Calculated properties

* freestanding (111)-oriented HfO2 thin film 5 cation layers thick, cut from the ferroelectric orthorhombic Pca2_1 phase, polar c axis, F⁻ adsorption on the positive face and F-for-O substitution on the negative face, 2 of each per 45 Å² surface cell: r2SCAN+rVV10 (remark: the same calculation in HSE06 missed its lab check; the k-mesh can miss a band edge) ionisation energy (from the bulk band edge, polarization's positive face) 6.53 eV, ionisation energy (from the bulk band edge, polarization's negative face) 6.48 eV